First-principles data

At the r2SCANh level, C$_{10}$H$_{16}$N$_{2}$O$_{8}$Pd [P1] (pressurized to 1 GPa) shows a calculated smallest valence-to-conduction band gap at the same k-point of 3.843 eV.

According to DFT-LDA, KMnCl3 [Pm-3m] (at 1 GPa) has a total magnetic moment per atom of 0.0 μB per atom.

According to rVV10, Sb$_{5}$Se$_{2}$ [I4/mmm] has a ΔE$_{f}$ of 0.1 eV per atom.

At the mBEEF level, TaSeS [R3m] (R3m ordered phase, 25% dissimilar pairs) (remark: doubtful: it includes the strain energy of another functional's geometry) shows a ΔE$_{f}$ of -0.9 eV per atom.